We ran SevenNet-0+D3(BJ) (machine-learned potential) on GaAlO3 (Cc) and found that its ΔH_f is -2.43 eV atom⁻¹.
We ran PBE on a germanium atom occupying an antimony lattice site in cubic GaSb (1-in-16 replacement) and found that its unit-cell edge length a is 6.187 Å, its average bond length at the dopant site (4 nearest neighbors) is 2.497 Å and its relative change in volume per atom is -1.506 %.
We ran PBEsol on the (11-20) TaSiC2 surface (R3m) (6.4 Å thick film) and found that its mean distance to the closest neighbouring atom is 1.888 Å, its slab thickness between the outermost nuclei is 4.875 Å and its minimum distance between any two atoms is 1.799 Å.
We ran PBE+D3(BJ) on a phosphorus atom occupying a sulfur lattice site (site 2 of 2) in WSeS (P-6m2) (1-in-12 replacement) and found that its unit-cell edge length a is 3.221 Å, its cell length c is 24.73 Å, its average bond length at the dopant site (3 nearest neighbors) is 2.436 Å and its relative change in volume per atom is -0.449 %.
We ran LDA on a sheet of CrBr3 (R-3) (2 layers) and found that its electron affinity χ is 5.13 eV.
When a neutral silicon antisite on the cobalt site (site 2 of 2) in Co3NiSi8 (I4/mmm) (24-atom simulation cell) is calculated with r2SCAN, the N(E) within ~0.4 eV of E_F is 0.241 states/eV per atom.
When a neutral hydrogen interstitial in hexagonal close-packed Os (36-atom cell, chemical potentials of the pure elements) is calculated with r2SCAN, the formation energy E_f is 0.90 eV.
When MgSnN2 (P-6m2) is calculated with SCAN (remark: doubtful), the N(E) within ~0.4 eV of E_F is 0.044 states/eV per atom.
We ran WC on 2H-TaS2 and found that its N(E) within ~0.2 eV of E_F is 0.746 states/eV per atom.
We ran PBEsol on a silver atom occupying a manganese lattice site in MnB2 (P6/mmm) (1-in-8 replacement) (remark: doubtful) and found that its energy of substitution is 5.01 eV.
We ran r2SCAN on a (111) thin film of Ag (≈12 Å thick, Ag → Al substitution at the outermost Ag sites) and found that its electron work function is 4.25 eV.
When neutral interstitial iridium in Ir2Pb2O7 pyrochlore (44-atom simulation cell) is calculated with PBEsol, the maximum host-atom displacement is 0.962 Å.